When an O atom (bonded to 2 In and 1 Ga; to 3 In and 1 Ga without the defect; 3.25 Å from the defect) at interstitial H (charge +1; as a hydroxyl; nearest metals In at 2.6 Å, In at 2.7 Å, Ga at 3.0 Å, Ga at 3.0 Å and Zn at 3.4 Å) in glassy InGaZnO4 is calculated with r2SCAN (remark: such values missed their lab check; a learned potential made the glass), the C_Q(¹⁷O) is 4.75 MHz and the EFG asymmetry parameter η is 0.26.